DFT results

With r2SCAN+rVV10, we obtain for a free-standing (001) slab of nonpolar orthorhombic (Pbcn) Hf0.5Zr0.5O2 with 8 cation layers (clean slab, Hf and Zr on alternating planes, indexed to a 5.0 × 5.7 × 5.2 Å bulk cell) (remark: not checked against measurements) a mean bond length of O bound to 2 cations (at the surface) of 1.97 Å, a mean Bader charge of O bound to 2 cations (at the surface) of -1.26 e, a mean bond length of O bound to 3 cations (at the surface) of 2.15 Å and a mean Bader charge of O bound to 3 cations (at the surface) of -1.37 e.